HfTiVInC in Pmmm
functional: RPA@r2SCAN
remark: doubtful: the cell and its end members may not have kept one structure
alloy formation enthalpy from the P4/mmm parent compounds HfTi2InC and HfV2InC: -16.11 meV/atom

In2VTi3Hf2C2 in Fmmm
functional: vdW-DF2
remark: doubtful: the cell and its end members may not have kept one structure
alloy formation enthalpy from the P4/mmm parent compounds HfTi2InC and HfV2InC: 0.011 meV/atom